formula  method  separation between the metal and substrate slabs [Å]
interface between Zn(0001) and LaGaO₃(010)  r2SCAN+rVV10  1.59
interface between Na(110) and Mo₂C(101)  r2SCAN+rVV10  1.90
interface between Re(0001) and Al-terminated Ti₂AlC(0001)  r2SCAN+rVV10  2.17
interface between Mo(110) and NiGe(011)  r2SCAN+rVV10  1.93
interface between Pt₃Sn(111) and Sr-terminated SrSnO₃(010)  r2SCAN+rVV10  2.66
interface between Ba(110) and BaO(001)  r2SCAN+rVV10  2.59
interface between Cd(0001) and YF₃(001)  r2SCAN+rVV10  2.48
interface between Li(110) and Pt₂Si(101)  r2SCAN+rVV10  1.55
interface between Ta(110) and LaAlO₃(112̄0)  r2SCAN+rVV10  1.58
Sn(100) on Li2O(111) (antifluorite structure)  r2SCAN+rVV10  2.84
interface between Na(110) and Mo₂N(100)  r2SCAN+rVV10  2.54
interface between Ca(111) and Li₃PO₄(110)  r2SCAN+rVV10  2.19
interface between NiAl(110) and layered boron nitride-type BN(0001)  r2SCAN+rVV10  3.80
interface between Fe(110) and β-silicon nitride-type Si₃N₄(101̄0)  r2SCAN+rVV10  1.76
interface between Ir(001) and BaO(001)  r2SCAN+rVV10  2.21
Cu(001) on Li2CO3(001) (zabuyelite structure)  r2SCAN+rVV10  2.50